Computed values

We ran optB88-vdW//rev-vdW-DF2 on the reaction (CH3)2NNH2* → N(CH3)2* + NH2* on N/Ti-terminated TiN(100) (remark: the same calculation in rev-vdW-DF2 missed its lab check) and found that its intrinsic activation energy of the surface step, from the adsorbed reactant is 0.35 eV and its transition-state energy relative to the gas-phase reactant is -0.91 eV.
When the elementary step NBN* + * → BN* + N* on Ir(111) is calculated with rev-vdW-DF2 (remark: this method missed its lab check), the intrinsic activation energy of the surface step, from the adsorbed reactant is 0.92 eV.
When the reaction AlH2(hfac)* → AlH2* + hfac* on Al-terminated θ-CuAl2(001) (hfac: hexafluoroacetylacetonate) is calculated with optB88-vdW//rev-vdW-DF2 (remark: the same calculation in rev-vdW-DF2 missed its lab check; DFT didn't follow the whole path), the intrinsic activation energy of the surface step, from the adsorbed reactant is 0.91 eV and the transition-state energy relative to the gas-phase reactant is -2.05 eV.
We ran optB88-vdW//rev-vdW-DF2 on the reaction SiClF2* → SiF2* + Cl* on Si-terminated hexagonal MoSi2(10-11) (remark: the same calculation in rev-vdW-DF2 missed its lab check; the saddle has no imaginary mode on a rigid slab) and found that its intrinsic activation energy of the surface step, from the adsorbed reactant is 0.12 eV.
When dissociation of adsorbed HCHO into adsorbed HCO and an adsorbed H atom on Al-terminated γ-TiAl(110) is calculated with rev-vdW-DF2 (remark: this method missed its lab check), the intrinsic activation energy of the surface step, from the adsorbed reactant is 0.77 eV and the transition-state energy relative to the gas-phase reactant is -1.38 eV.
When the reaction CCCHCHCC* → CHCHCC* + C2* on Si/Ti-terminated C54-TiSi2(131) (axes a < b < c) is calculated with rev-vdW-DF2 (remark: this method missed its lab check; the saddle has no imaginary mode on a rigid slab; a much lower path may exist; the saddle is mainly another motion than the bond's breaking), the intrinsic activation energy of the surface step, from the adsorbed reactant is 1.74 eV.
We ran RPBE//rev-vdW-DF2 on the reaction cyclo[CH(SiCl3)CHCHCHCH]* → (Cp)* + SiCl3* on Ni/Si-terminated NiSi(111) and found that its intrinsic activation energy of the surface step, from the adsorbed reactant is 1.46 eV and its transition-state energy relative to the gas-phase reactant is 0.91 eV.
We ran rev-vdW-DF2 on the reaction Ru(tmm)* → Ru* + tmm* on Ru(10-15) (tmm: trimethylenemethane) (remark: this method missed its lab check; the saddle is mainly another motion than the bond's breaking) and found that its intrinsic activation energy of the surface step, from the adsorbed reactant is 0.39 eV.
When the elementary step CH$_{3}$CO* + * → CH$_{3}$C* + O* on Rh(211) is calculated with RPBE//rev-vdW-DF2, the intrinsic activation energy of the surface step, from the adsorbed reactant is 1.47 eV.
We ran RPBE//rev-vdW-DF2 on the reaction SiH2Br* → SiH2* + Br* on Si-terminated TaSi2(10-12) and found that its intrinsic activation energy of the surface step, from the adsorbed reactant is 0.17 eV.
We ran r2SCAN+rVV10//rev-vdW-DF2 on *N(CH$_{3}$)$_{2}$ → *CH$_{3}$NCH$_{2}$ + *H on NiSi$_{2}$(111) (Si-terminated) (remark: the same calculation in rev-vdW-DF2 missed its lab check) and found that its intrinsic activation energy of the surface step, from the adsorbed reactant is 1.00 eV.
We ran RPBE//rev-vdW-DF2 on the reaction WO2I* → WOI* + O* on Si-terminated tetragonal WSi2(112) (remark: the saddle has no imaginary mode on a rigid slab) and found that its intrinsic activation energy of the surface step, from the adsorbed reactant is 1.29 eV.
We ran rev-vdW-DF2 on Al(CH$_{3}$)Cl* dissociation into AlCl* and CH$_{3}$* on Mo(110) (remark: this method missed its lab check; a pose with a barely broken bond is lower) and found that its intrinsic activation energy of the surface step, from the adsorbed reactant is 0.23 eV.
When the reaction Co(Cp)* → Co(cyclo[CCHCHCHCH])* + H* on Co/Si-terminated CoSi(100) is calculated with r2SCAN+rVV10//rev-vdW-DF2 (remark: the same calculation in rev-vdW-DF2 missed its lab check; the slab's lower magnetic state isn't used), the intrinsic activation energy of the surface step, from the adsorbed reactant is 0.87 eV.
When the reaction Mo(NH2)(CO)3* → Mo(CO)3* + NH2* on Mo/N-terminated β-Mo2N(001) is calculated with optB88-vdW//rev-vdW-DF2 (remark: the same calculation in rev-vdW-DF2 missed its lab check), the intrinsic activation energy of the surface step, from the adsorbed reactant is 0.71 eV.
When CH$_{3}$C(N)NCO* dissociation into CH$_{3}$CN* and NCO* on Cu(111) is calculated with rev-vdW-DF2 (remark: this method missed its lab check), the intrinsic activation energy of the surface step, from the adsorbed reactant is 0.58 eV.